{"compound": "Si on Ga's site near the interface of amorphous SiO2 on β-Ga2O3(-201)", "system": "2.5 Å into the β-Ga2O3 from interface 1", "method": "DFT (r2SCAN)", "remark": "one site in one model; shallow levels aren't counted", "stable charge across the gap of β-Ga2O3 [e]": 1}
{"compound": "Al on Ga's site near the interface of amorphous Al2O3 on β-Ga2O3(-201)", "system": "2.3 Å into the β-Ga2O3 from interface 1", "method": "TASK", "remark": "one site in one model; shallow levels aren't counted", "stable charge across the gap of β-Ga2O3 [e]": 0.00}